{"compound": "amorphous SiO2 with 4.1 OH per nm²", "system": "reaction O-H* + Ru(acac)3 → O-Ru(acac)2* + Hacac (Ru(acac)3 = tris(acetylacetonato)ruthenium) at a full inhibitor layer of bis(dimethylamino)dimethylsilane (bound by SiMe2(NMe2)2 + H* → SiC4H12N* + C2H7N; 2.1 per nm²), 1.45 nm² cell", "method": "HSE06-D3(BJ)//r2SCAN+rVV10", "remark": "not checked against measurements; one patch of a glass that a learned potential made; the slab has a lower form", "transition-state energy (relative to the separated reactants) [eV]": 2.41, "reaction energy (from the separated reactants to the adsorbed products) [eV]": 1.86, "reaction energy (from the separated reactants to the separated products) [eV]": 1.54}
{"compound": "dissociative electron attachment to gas-phase ZrH₃(SH) forming SH⁻ and ZrH₃", "method": "ωB97M-V//ωB97X-D3(BJ)", "remark": "not checked against measurements", "thermochemical threshold energy at 0 K [eV]": 1.73}